At the ωB97M-V/SMD//B3LYP-D4 with 12 explicit outer waters plus a DLPNO-CCSD(T) correction found without them level, the [GeF(OH)$_5$]²⁻ + 2 H⁺ + 2 e⁻ ⇌ [GeOF(OH)]²⁻ + 3 H$_2$O couple in water (remark: the method's mean absolute error on like measurements is 0.08 V) shows an E° vs SHE of -0.22 V. At the r2SCAN-D4/SMD//B3LYP-D4 with no outer waters level, the one-electron reduction of aqueous [TiOCl$_2$(OH)(H$_2$O)$_2$]⁻, with uptake of one H⁺, to [TiCl$_2$(OH)$_2$(H$_2$O)$_2$]⁻ (remark: the same calculation in ωB97M-V/SMD missed its lab check; the method's mean absolute error on like measurements is 0.26 V) shows an E° vs SHE of -0.70 V. At the r2SCAN-D4/SMD//B3LYP-D4 with no outer waters and a literature proton hydration energy level, the aqueous half-reaction [WF5(H2O)] + e⁻ ⇌ [WF5(H2O)]⁻ (remark: the same calculation in ωB97M-V/SMD missed its lab check; the method's mean absolute error on like measurements is 0.26 V) shows an E° vs SHE of -0.43 V. According to r2SCAN-D4/SMD//B3LYP-D4 with no outer waters and a literature proton hydration energy, the one-electron reduction of aqueous [Ni(HO$_2$)(H$_2$O)$_5$]²⁺ to [Ni(HO$_2$)(H$_2$O)$_5$]⁺ (ligand, in any protonation state: peroxide) (remark: the same calculation in ωB97M-V/SMD missed its lab check; the method's mean absolute error on like measurements is 0.26 V; a ligand is largely a radical, so the oxidation state is only formal) has an E° vs SHE of 0.89 V. According to r2SCAN-D4/SMD//B3LYP-D4 with 12 explicit outer waters, the one-electron reduction of aqueous [Ce(SO$_4$)(H$_2$O)$_7$]²⁺ to [Ce(SO$_4$)(H$_2$O)$_7$]⁺ (ligand, in any protonation state: sulfate) (remark: the method's mean absolute error on like measurements is 0.30 V; Ce's f orbital was held fixed, which can move it by several kJ/mol) has an E° vs SHE of 1.00 V. According to PBE0-D3(BJ)/SMD//B3LYP-D4 with no outer waters and a literature proton hydration energy, the aqueous half-reaction [Cu(NH3)4(H2O)]³⁺ + H2O + e⁻ ⇌ [Cu(NH3)4(H2O)2]²⁺ (remark: the same calculation in ωB97M-V/SMD missed its lab check; the method's mean absolute error on like measurements is 0.38 V) has an E° vs SHE of 2.28 V. According to ωB97M-V/SMD//B3LYP-D4 with 12 explicit outer waters, the aqueous half-reaction [Cu(NH3)(H2O)5]³⁺ + e⁻ ⇌ [Cu(NH3)(H2O)4]²⁺ + H2O (remark: the method's mean absolute error on like measurements is 0.19 V; a structure keeps a stray imaginary mode) has an E° vs SHE of 2.84 V. According to ωB97M-V/C-PCM//B3LYP-D4 with no outer waters and a literature proton hydration energy, the aqueous half-reaction [VOF3(OH)(H2O)]⁻ + e⁻ ⇌ [VOF3(OH)]²⁻ + H2O (remark: the same calculation in ωB97M-V/SMD missed its lab check) has an E° vs SHE of 0.50 V.